First-principles data

Calculations on PbHg2ZnTe4 (R3m) with r2SCAN meta-GGA yield an electron effective mass of 0.11 electron masses.
With DFT (PBEsol), we obtain for MgAlAsSe (R3m) (remark: without LO-TO splitting) a highest zone-center phonon of 340 cm⁻¹.
With r2SCAN meta-GGA, we obtain for ScTa5 (Cm) (at 1 gigapascals) a density of states within about 0.2 eV of the Fermi level of 0.952 states/eV per atom.
With HSE06 hybrid DFT, we obtain for NiOBr (Pmmn) (in the TiOBr lattice) a magnetic moment of 0.3 μB per atom.
Calculations on Mn2CoGe (P4/mmm) (-1.5% biaxial strain in the (001) plane) with DFT (PBEsol) yield a volume of 11 Å³ per atom.
With DFT (PBEsol), we obtain for In5N3As2 (I4/mmm) (at 12 gigapascals) a volume of 15 Å³ per atom.
Calculations on rubidium dibromoiodide (R-3m) with PBEsol+D3 yield a volume of 49 Å³ per atom.
With PET-MAD-S 1.6 (machine-learned potential), we obtain for Sc5Bi4Te (Immm) a lowest optical phonon at the zone centre (negative if imaginary) of 26.90 cm⁻¹.
With RPA@r²SCAN, we obtain for Ca2ZnGe (Fm-3m) (remark: doubtful: it includes the strain energy of another functional's geometry) a formation energy of -0.4 eV per atom.
Calculations on tin disulfide (Fd-3m) (at 2 gigapascals) with HSE06 hybrid DFT yield a volume of 23 Å³ per atom.
Calculations on Zn4GeSb3 (Pm-3m) with PET-OMAD-S (machine-learned potential) yield an elastic constant C11 of 138.3 GPa, an elastic constant C12 of 23.03 GPa and an elastic constant C44 of -7.70 GPa.
Calculations on MgCdZn2O4 (R3m) with mBJ yield a calculated smallest direct gap of 1.950 eV.
With r2SCAN meta-GGA, we obtain for ScV2Ga4 (I4/mmm) (at 8 GPa) a density of states within about 0.2 eV of the Fermi level of 0.441 states/eV per atom.
With PET-OMat-S (machine-learned potential), we obtain for Hg2Cd3S4Te (R3m) (remark: without LO-TO splitting) a highest zone-center phonon of 276 cm⁻¹.
Calculations on YbPt5 (Cm) with r2SCAN meta-GGA yield a formation energy of -0.6 eV per atom.
Calculations on NbTi4Mo5 (P4/mmm) with PET-OMat-S (machine-learned potential) yield a formation energy of 0.0 eV per atom.
Calculations on ScRuCuSn (F-43m) with DFT (PBEsol) yield a bulk modulus of 148 GPa.
With SevenNet-0+D3(BJ) (machine-learned potential), we obtain for CH8N4O4Te (P-1) (+1% (100) biaxial strain) a volume of 10 Å³ per atom.
With r²SCAN+D3(BJ), we obtain for C10H4Cl5NO2S (P-1) (-3% axial strain along [001] at fixed cross-section) (remark: doubtful) an electron effective mass of 4.04 electron masses.
Calculations on ZrP2O6H2 (P-3m1) (-1.6% biaxial strain in the (0001) plane) with rev-vdW-DF2 yield a calculated smallest direct gap of 4.469 eV.
With BEEF-vdW, we obtain for iron(III) telluride (R-3) a magnetic moment of 0.5 μB per atom.
With HSE06 hybrid DFT, we obtain for CeRuBiO (P4/nmm) a calculated band gap of 0.0 eV.
With r2SCAN meta-GGA, we obtain for rhombohedral UCaO4 (remark: doubtful: two programs disagree under PBEsol) an electron effective mass of 3.34 electron masses.
Calculations on Rb2AuTlF6 (Fm-3m) with M06-SX yield a calculated smallest direct gap of 0.763 eV.
With DFT (PBEsol), we obtain for Mn3Co2PtNi2 (Fmm2) (-1.2% (001) biaxial strain) (remark: doubtful) a longest distance from Pt to its first shell of neighbours of 2.567 Å and a strain normal to the (001) plane of 1.113 %.
Calculations on TaCo (Immm) with PET-OMat-S (machine-learned potential) yield a bulk modulus of 221 GPa.
Calculations on Na2InAlSe4 (I-4) with OFR2 yield a volume of 28 Å³ per atom.
Calculations on Zn2GeSiN4 (I-42m) with DFT-LDA yield an electron effective mass of 0.26 electron masses.
With r2SCAN meta-GGA, we obtain for Sc2TiO5 (Cmcm) (+2.4% biaxial strain in the (001) plane, other dimensions held) (remark: doubtful) a hole mass (harmonic mean over directions) of 1.487 m_e.
With MACE-MPA-0 (machine-learned potential), we obtain for Pt5Cu3 (Cmmm) a formation energy of -0.1 eV per atom.
Calculations on KCNS (Pbcm) (+2% [100] uniaxial strain) with HSE06@PBE yield a calculated smallest direct gap of 5.276 eV.
Calculations on RbAgSiCl6 (P312) with rMS-RPBEl yield an electron effective mass of 0.89 electron masses.